Calculated properties

We ran r²SCAN with HSE06 band edges on a film of erbium dihydride on 4H-SiC(0001) (remark: this method failed its lab check; 4f levels left out) and found that its n-type Schottky barrier is 0.93 eV and its p-type Schottky barrier is 2.20 eV.
When a film of VNi3 on H-terminated diamond(110) is calculated with r²SCAN with HSE06 band edges (remark: this method failed its lab check), the n-type Schottky barrier is 4.80 eV and the p-type Schottky barrier is 0.49 eV.
We ran r²SCAN+rVV10 with HSE06 band edges on Fddd TiSi2(001) on I4/mcm CsN3(110) (remark: this method failed a lab check: a barrier's change between two metals on one substrate) and found that its n-type Schottky barrier is 2.42 eV and its p-type Schottky barrier is 2.98 eV.
We ran r²SCAN+rVV10 with HSE06 band edges on gold(111) bonded to ceria(111) and found that its n-type Schottky barrier is 0.97 eV.
We ran r²SCAN+rVV10 with HSE06 band edges on P-421c Pd4Se(100) on P-4m2 InGaP2(100) [zincblende (110)] (remark: this method failed a lab check: a barrier's change between two metals on one substrate) and found that its n-type Schottky barrier is 0.93 eV and its p-type Schottky barrier is 0.85 eV.
When Hf2Cu on 3C-SiC(001) is calculated with r²SCAN with HSE06 band edges (remark: this method failed its lab check), the n-type Schottky barrier is 0.00 eV and the p-type Schottky barrier is 2.23 eV.
When a cubic Mo3Ge(100) contact to rhombohedral nickel titanate (10-11) is calculated with r²SCAN+rVV10 with HSE06 band edges (remark: this method failed a lab check: a barrier's change between two metals on one substrate), the n-type Schottky barrier is 1.10 eV and the p-type Schottky barrier is 3.06 eV.
When a B2 HoMg(100) contact to tetragonal strontium hydride chloride (001) is calculated with r²SCAN+rVV10 with HSE06 band edges (remark: this method failed a lab check: a barrier's change between two metals on one substrate; 4f levels left out), the n-type Schottky barrier is 0.66 eV and the p-type Schottky barrier is 4.38 eV.
We ran r²SCAN with HSE06 band edges on a film of Zr3In on 3C-SiC(110) (remark: this method failed its lab check) and found that its n-type Schottky barrier is 0.57 eV and its p-type Schottky barrier is 1.65 eV.
Measurements on Pt on Ta2O5 find a Schottky barrier for electrons of 0.7 eV (film, in Pt/Ta2O5/HfO2-x/Ti memristor stack). We ran r²SCAN+rVV10 with HSE06 band edges on platinum(111) bonded to tantalum pentoxide (110) and found that its n-type Schottky barrier is 2.57 eV.
We ran r²SCAN+rVV10 with HSE06 band edges on Pm-3m CoAl(110) on F-43m GaN(110) (remark: this method failed a lab check: a barrier's change between two metals on one substrate) and found that its n-type Schottky barrier is 0.96 eV and its p-type Schottky barrier is 2.04 eV.
We ran r²SCAN with HSE06 band edges on a film of titanium hydride on 3C-SiC(100) (remark: this method failed its lab check) and found that its n-type Schottky barrier is 0.22 eV and its p-type Schottky barrier is 2.00 eV.
We ran r²SCAN with HSE06 band edges on TiAl on H-terminated diamond(111) (remark: this method failed its lab check) and found that its n-type Schottky barrier is 4.79 eV and its p-type Schottky barrier is 0.50 eV.
We ran r²SCAN+rVV10 with HSE06 band edges on the iridium(111)–single-layer h-BN interface and found that its n-type Schottky barrier is 3.711 eV and its p-type Schottky barrier is 1.91 eV.
We ran r²SCAN+rVV10 with HSE06 band edges on potassium(110) bonded to strontium fluoride (111) and found that its n-type Schottky barrier is 1.40 eV.
We ran r²SCAN with HSE06 band edges on a film of niobium ditelluride on silicon(110) (remark: this method failed its lab check) and found that its n-type Schottky barrier is 0.59 eV and its p-type Schottky barrier is 0.53 eV.
We ran r²SCAN with HSE06 band edges on a film of Sc2Pt on germanium(111) (remark: this method failed its lab check) and found that its n-type Schottky barrier is 0.38 eV and its p-type Schottky barrier is 0.27 eV.
When cobalt(0001) bonded to zinc metatitanate (10−14) is calculated with r²SCAN+rVV10 with HSE06 band edges, the n-type Schottky barrier is 1.57 eV.
When Ti0.6Si0.4O1.45N0.36 on gallium nitride is calculated with r²SCAN with hybrid band edges (remark: a learned potential made the glass; this method failed a lab check: barrier for electrons), the electron barrier height is 1.096 eV.
When AuGa2 on InP(110) is calculated with r²SCAN with HSE06 band edges (remark: this method failed a lab check: a barrier's change between two contacts on one III–V crystal; this method failed a lab check: a barrier's change between two nitrides or other such compounds on Si or Ge), the n-type Schottky barrier is 0.39 eV and the p-type Schottky barrier is 0.95 eV.
When a film of ErPt2 on SiGe(110) is calculated with r²SCAN with HSE06 band edges (remark: this method failed its lab check; 4f levels left out), the n-type Schottky barrier is 0.74 eV and the p-type Schottky barrier is 0.30 eV.
We ran r²SCAN+rVV10 with HSE06 band edges on I4/mmm MoSi2(110) on I4/mmm Sr2ZnN2(001) (remark: this method failed a lab check: a barrier's change between two metals on one substrate) and found that its n-type Schottky barrier is 0.74 eV and its p-type Schottky barrier is 0.88 eV.
We ran r²SCAN+rVV10 with HSE06 band edges on an antifluorite diiridium phosphide (100) contact to rock-salt terbium nitride (100) (remark: this method failed a lab check: a barrier's change between two metals on one substrate; 4f levels left out) and found that its n-type Schottky barrier is 0.02 eV and its p-type Schottky barrier is 0.71 eV.
We ran r²SCAN with hybrid band edges on Al0.6Si0.4O1.7 on single-layer molybdenum ditelluride (remark: a learned potential made the glass; this method failed its lab check) and found that its electron barrier height is 1.752 eV and its hole barrier height is 5.015 eV.